Task: estimate the PBEsol + Boltzmann transport with a constant mean free path result for Y5Ge3 (P63/mcm, no. 193) (r²SCAN geometry) (remark: not checked against measurements).
Answer: transverse orbital magnetoresistance Δρ/ρ at Bλ = 100 T nm (averaged over three axes) 1.9 %, transverse orbital magnetoresistance Δρ/ρ at Bλ = 1000 T nm (averaged over three axes) 38 %, orbital Δρ/ρ (B ∥ I, three-axis average, Bℓ = 100 T nm) 0.74 % and orbital Δρ/ρ (B ∥ I, three-axis average, Bℓ = 1000 T nm) 11 %

Task: estimate the harmonic transition-state theory on rev-vdW-DF2 result for the reaction Ta(NH2)Cl* → Ta(NH)Cl* + H* on N-terminated ε-TaN(10-11) (remark: this method missed its lab check on barriers).
Answer: log10 of the forward rate coefficient in s⁻¹ at 200 °C 5.7, log10 of the forward rate coefficient in s⁻¹ at 300 °C 7.0, log10 of the forward rate coefficient in s⁻¹ at 400 °C 7.9 and log10 of the backward rate constant in site⁻¹ s⁻¹ at 300 °C and unit coverages -2.5